Calculated properties

With EAM (force field), we obtain for Ti$_{5}$Al$_{3}$ (I4/mcm, tetragonal) a lowest Γ-point phonon frequency excluding acoustic modes (imaginary reported as negative) of 35.50 cm-1.
With r²SCAN+D3(BJ), we obtain for beta-indium(II) selenide (under +3.6% shear between [1$\bar{1}$00] and [11$\bar{2}$0]) a strain-induced change in total energy of 2.815 meV/atom and a shear stress component of 0.842 GPa.
With r²SCAN+rVV10, we obtain for ZnGeP2 (Pmn21) (remark: doubtful: the gap is so narrow that the bands may be crossed or inverted) a computed bandgap energy of 0.13 eV. Experimentally, ZnGeP2 (chalcopyrite, I-42d) has a band gap of 2.2 eV (298 K).
Calculations on Ti$_{5}$Se$_{3}$S (Cm, monoclinic) with optB88-vdW yield a density of states N(E) averaged over approximately E$_{F}$ ± 0.2 eV of 0.776 states/eV per atom.